First-principles data

## Nb2NiZn3 (P63/mmc)
DFT-r2SCAN results
average QTAIM charge of Nb: 0.76 e
average QTAIM charge of Ni: -0.68 e
average QTAIM charge of Zn: -0.28 e